{"formula": "ordered Ta0.5Nb0.5C", "sg": "#160", "case": "(11-20) slab, 6.2 Å film", "xc": "r2SCAN+SOC", "vacuum work function [eV]": 3.87}
{"formula": "RhAl3", "sg": "P63/mmc", "xc": "r²SCAN", "volume per atom [Å³ per atom]": 15.2}
{"formula": "Ti2PtCuAl2", "sg": "#187", "case": "(11-20) slab, 8.7 Å film", "xc": "WC", "N(E) within ~0.2 eV of EF [states/eV per atom]": 0.972}
{"formula": "Cr3Si-type Nb3Rh", "case": "As(Rh), 1 in 8", "xc": "r2SCAN+SOC", "substitution energy [eV]": -0.31}
{"formula": "Al6Ge5", "sg": "R-3c", "case": "Ru substituting for Al, 1 in 24", "xc": "AM05", "theoretical gap between the highest occupied and lowest unoccupied levels [eV]": 0.000}
{"formula": "MgGa2GeN4", "sg": "I-42m", "xc": "r²SCAN", "lattice parameter along the a axis [Å]": 4.574, "unit cell dimension c [Å]": 8.814, "ρ [g cm⁻³]": 5.266, "average nearest-neighbour interatomic distance [Å]": 1.913, "minimum atomic pair distance r_min [Å]": 1.866}
{"formula": "Ta2MoAlN2", "sg": "#129", "case": "V(Ta)^{0} (site 2 of 2), 48-atom cell, from the pure elements", "xc": "MS-PBEl", "remark": "doubtful: it includes the strain energy of another functional's geometry", "ΔEf [eV]": -0.52}
{"formula": "RuNiCu", "sg": "#156", "case": "Ir(Ru), 1 in 9", "xc": "r2SCAN+SOC", "remark": "doubtful: it includes the strain energy of another functional's geometry", "substitution energy [eV]": -0.47}